Simulation summary

Compound & Case & Functional & Remark & Initial-state ΔBE(O 1s) vs. the O mean in the defect-free film [eV] \\
\hline
amorphous InGaZnO4 of low density (5.53 g/cm³) & O atom (neighbours Ga at 1.84 Å (which has 4 O), Zn at 1.89 Å (4 O), Zn at 1.95 Å (4 O)), defect-free, quenched sample 8 & DFT-r2SCAN & not checked against measurements; a learned potential made the glass & -0.03 \\